With DFT-r2SCAN, we obtain for tetragonal RuB (I4_1md) an average Bader volume per Ru atom of 13.2 Å3 and an average Bader volume per B atom of 7.1 Å3.
Calculations on hexagonal LaAgSn (P6_3/mmc) with DFT-r2SCAN yield an average Bader volume per La atom of 24.3 Å3, an average Bader volume per Ag atom of 24.9 Å3 and an average Bader volume per Sn atom of 32.5 Å3.
Calculations on orthorhombic BaLaCuS3 (Pnma) with DFT-r2SCAN yield an average Bader volume per Ba atom of 25.4 Å3, an average Bader volume per La atom of 21.1 Å3, an average Bader volume per Cu atom of 13.6 Å3 and an average Bader volume per S atom of 27.5 Å3.
Calculations on orthorhombic Y3Os4Si12 (Cmce) with DFT-r2SCAN yield an average Bader volume per Y atom of 14.2 Å3, an average Bader volume per Os atom of 21.8 Å3 and an average Bader volume per Si atom of 14.7 Å3.